DFT results

Ag2AlBTe4 (space group I-4, tetragonal) / r²SCAN / mean electronic relative permittivity 8.849 / long-wavelength refractive index (mean over directions) 2.975
Lu2ScF9 (space group R-3, rhombohedral) / GGA-PBEsol / mean electronic relative permittivity 2.590 / long-wavelength refractive index (mean over directions) 1.609 / birefringence (extraordinary less ordinary index) 0.004
HgTl2F2 (space group I4/mmm, tetragonal) / r²SCAN / mean electronic relative permittivity 4.975 / long-wavelength refractive index (mean over directions) 2.231
Rb3TaS2Se2 (space group Fmm2) / r²SCAN+D3(BJ) / mean electronic relative permittivity 3.517 / long-wavelength refractive index (mean over directions) 1.875
ordered Zn0.5Cd0.5Te (space group Pmc2_1, orthorhombic) / r²SCAN+D4 / mean electronic relative permittivity 7.496 / long-wavelength refractive index (mean over directions) 2.738
MgCdZn4Se2Te4 (space group C222), +2.4% shear strain between [100] and [010] / GGA-PBEsol (remark: doubtful) / mean electronic relative permittivity 8.035 / long-wavelength refractive index (mean over directions) 2.834
SnC (space group P3m1, trigonal), ε_biax = +2.4% in the (0001) plane / r²SCAN+D3(BJ)-ATM (remark: doubtful) / mean electronic relative permittivity 10.05 / long-wavelength refractive index (mean over directions) 3.170
Ba2SrW2O9 (space group R-3m, rhombohedral) / r²SCAN+D3(BJ) / mean electronic relative permittivity 4.453 / long-wavelength refractive index (mean over directions) 2.110 / birefringence (extraordinary less ordinary index) -0.127
ordered Ba0.75Sr0.25O2 (space group Immm, orthorhombic) / r²SCAN / mean electronic relative permittivity 3.302 / long-wavelength refractive index (mean over directions) 1.817
CsRbAu2I2F4 (space group Cm) / GGA-PBEsol (remark: doubtful) / mean electronic relative permittivity 3.452 / long-wavelength refractive index (mean over directions) 1.858
ZrSiC2 (space group P6_3mc, hexagonal) / GGA-PBEsol (remark: doubtful) / mean electronic relative permittivity 15.70 / long-wavelength refractive index (mean over directions) 3.962
Mg2RuH6 (space group Fm-3m) / EV93 / mean electronic relative permittivity 4.899 / long-wavelength refractive index (mean over directions) 2.213 / birefringence (extraordinary less ordinary index) 0.000